{"formula": "monoclinic CoI₄K₂", "sg": "P2₁/m", "xc": "r2SCAN+rVV10", "formation energy [eV/atom]": -1.08}
{"formula": "tetragonal Al₄Mn₃Si₂", "sg": "I4/mmm", "xc": "DFT-r2SCAN", "formation energy [eV/atom]": -0.27}